Simulation summary

- HfOs on GaN (10-10): r²SCAN interface energy 0.88 J/m²
- YSe on 4H-SiC(000-1): r²SCAN interface energy 1.76 J/m²
- P63/mmc Zn(0001) on Pnma Sr3GeO(010): r2SCAN+rVV10 (remark: this method failed a lab check: work of separation) work of separation 0.96 J/m²
- TiIr3 on 3C-SiC (001): r²SCAN interface energy 1.94 J/m²
- Cl as an interstitial at the interface of PtSi(110) on Si0.5Ge0.5(111), 1.25×10¹⁴ per cm²: HSE (remark: a lone dopant may differ; an idealized interface; the same calculation in r2SCAN failed its lab check) energy relative to the main interface site (as an interstitial, in the interior of Si0.5Ge0.5) 2.61 eV, energy relative to the main interface site (as an interstitial, in the interface) 0.00 eV, energy relative to the main interface site (as an interstitial, in the interior of PtSi) 5.19 eV
- Ta5Si3 on 3C-SiC (110): r²SCAN interface energy 2.55 J/m²
- Cu2ZnSiTe4 (001) covered by LaGa2 (10-12): r2SCAN+rVV10 shortest distance across 2.37 Å, interface dipole -1.57 eV
- PbS (100) covered by tetragonal GeO2 (100): r2SCAN+rVV10 with HSE06 band edges valence offset (film less substrate) -3.68 eV
- Mn in the Ti matrix (T = 400 K): r²SCAN free energy of segregation to grain boundaries -0.153 eV, segregation energy at the deepest site -0.250 eV, volume added per dissolved atom -2.572 Å³
- Sr-ended SrHfO3 (010) with a CuZn (110) overlayer: r2SCAN+rVV10 with HSE06 band edges electron barrier 2.99 eV
- Ni(001) on MgO(001) (rock salt structure): r2SCAN+rVV10 with HSE06 band edges electron barrier 3.33 eV
- BAs (111)B covered by ZnO (0001)A: r2SCAN+rVV10 with HSE06 band edges valence offset (film less substrate) -2.20 eV, conduction offset (film less substrate) -1.44 eV
- Cmcm InPO4(011) on I-42d ZnGeP2(100): r2SCAN+rVV10 with HSE06 band edges valence offset (film less substrate) -2.89 eV, conduction offset (film less substrate) -0.23 eV
- In0.1875Ga0.8125N/Al0.25Ga0.75N on GaN(0001): HSE06 + spin-orbit coupling electron barrier from the first layer into the second 0.814 eV, theoretical first layer's gap 2.385 eV, theoretical second layer's gap 3.683 eV
- F-43m CdSe(110) on R-3m CuAlO2(01-12): r2SCAN+rVV10 work of separation 0.75 J/m², shortest distance across 2.43 Å, interface dipole 0.55 eV
- Re in the Ta matrix (T = 700 K): r²SCAN free energy of segregation to grain boundaries -0.111 eV, segregation energy at the deepest site -0.033 eV, volume added per dissolved atom -4.398 Å³